Computed values

formula & system & theory & remark & net Mo growth per cycle at 200 °C [atoms/nm²] & net Mo growth per cycle at 300 °C [atoms/nm²] \\
\hline
thermal ALD of Mo on Mo(110) from Mo(CH2CHCHCH2)3, then HCOOH & doses: 10 Pa for 2 s then 100 Pa for 10 s, with 5 s purges & a mean-field microkinetic model on rev-vdW-DF2 (worse than guessing on published processes) & this model missed its lab check; the precursor already loosens a ligand as it lands; the model has no sink for the precursor's carbon, so any that stays limits growth; saturation is unsure, as dense layers rebuild the surface; no growth of Mo, with solid C favoured; that may be false, as this functional puts deposition too far uphill & 0.00 & 0.00 \\